According to revPBE, As6 Bi1 Ni8 Sb1 (Fmm2, No. 42) has a density of states within about 0.4 eV of the Fermi energy of 0.607 states/eV per atom.

According to PBE, C2 Ge3 Si3 Sn2 (P1, No. 1) has a density of states within about 0.4 eV of the Fermi energy of 0.127 states/eV per atom.

According to PBE, a neutral Al-on-Hf antisite defect in Al4 Ba1 Hf1 (R3m, No. 160) (+1% biaxial strain in the (111) plane, 24-atom supercell) has a density of states within about 0.4 eV of the Fermi energy of 0.550 states/eV per atom.

At the PBE level, a Li substitutional on Ag in Ag1 Cu1 In4 (I422, No. 97) (site fraction 1/4) shows a density of states within about 0.4 eV of the Fermi energy of 0.365 states/eV per atom.

At the r²SCAN+SOC level, a Ta substitutional on Nb in Nb1 O4 W1 (P-6m2, No. 187) (site fraction 1/4) shows a density of states within about 0.4 eV of the Fermi energy of 0.326 states/eV per atom.

According to PBEsol, a neutral Au-on-In antisite defect (site 1 of 3) in Au2 In3 Sn1 (R3m, No. 160) (24-atom simulation cell) has a density of states within about 0.4 eV of the Fermi energy of 0.340 states/eV per atom.

At the revPBE level, Nb1 Ta2 W3 (Pm, No. 6) shows a density of states within about 0.4 eV of the Fermi energy of 0.691 states/eV per atom.

At the r2SCAN level, W4FeCoB4 (C2/m) shows a density of states within about 0.4 eV of the Fermi energy of 0.494 states/eV per atom and a ΔE_mix vs. Immm W2FeB2 and Immm W2CoB2 of 0.901 meV per atom.

At the WC level, C1 Mo1 N2 Nb2 (P-6m2, No. 187) shows a density of states within about 0.4 eV of the Fermi energy of 0.306 states/eV per atom.

At the PBE level, an O substitutional on N in N1 Ti1 (site fraction 1/16) shows a density of states within about 0.4 eV of the Fermi energy of 0.418 states/eV per atom.

According to RPBE, N substituting for C (site 2 of 5) in Sn6C5Ge (P3m1) (20% N) (remark: doubtful: the average over energy may be far from the value at the Fermi level itself, and can even change the other way) has a density of states within about 0.4 eV of the Fermi energy of 0.282 states/eV per atom.

According to LDA, Hf3 N5 Zr2 (R-3m, No. 166) has a density of states within about 0.4 eV of the Fermi energy of 0.308 states/eV per atom.

At the r2SCAN level, a neutral Ag-on-Nb antisite defect (site 1 of 2) in Ag1 Nb3 (P2/m, No. 10) (32-atom simulation cell) shows a density of states within about 0.4 eV of the Fermi energy of 0.801 states/eV per atom.

At the PBEsol level, a W substitutional on Ta in Si4 Ta1 Ti3 (Pmmm, No. 47) (site fraction 1/4) shows a density of states within about 0.4 eV of the Fermi energy of 0.596 states/eV per atom.

At the PBEsol level, Mo2 N4 Ta1 W1 (P3m1, No. 156) shows a density of states within about 0.4 eV of the Fermi energy of 0.342 states/eV per atom.

At the r²SCAN+D3(BJ) level, Mo2 Se1 Te3 (Pm, No. 6) shows a density of states within about 0.4 eV of the Fermi energy of 0.297 states/eV per atom.

At the LDA level, C6 Ge2 Si7 Sn1 (Pm, No. 6) shows a density of states within about 0.4 eV of the Fermi energy of 0.104 states/eV per atom.

At the PBEsol level, Co2 In9 K1 (P6/mmm, No. 191) shows a density of states within about 0.4 eV of the Fermi energy of 0.377 states/eV per atom.

According to PBEsol, a neutral missing Hf atom in rock-salt HfN (32-atom simulation cell) has a density of states within about 0.4 eV of the Fermi energy of 0.281 states/eV per atom.

At the PBEsol level, Bi substituting for Nb (site 2 of 2) in TaNb3N4 (Imm2) (6.67% Bi) shows a density of states within about 0.4 eV of the Fermi energy of 0.211 states/eV per atom.

According to PBEsol, a P substitutional on C (next to 3 Ta and 3 Ti) in C3 Ta2 Ti1 (P-3m1, No. 164) (site fraction 1/12) has a density of states within about 0.4 eV of the Fermi energy of 0.335 states/eV per atom.

At the PBE level, a neutral interstitial N atom in Cu (27-atom simulation cell) shows a density of states within about 0.4 eV of the Fermi energy of 0.297 states/eV per atom.

At the GFN1-xTB (tight binding) level, C1 Ge5 (P-62m, No. 189) shows a density of states within about 0.4 eV of the Fermi energy of 0.066 states/eV per atom.

According to r2SCAN, a Pb substitutional on In in C1 In2 N1 Sc6 (Fm-3m, No. 225) (site fraction 1/8) has a density of states within about 0.4 eV of the Fermi energy of 0.360 states/eV per atom.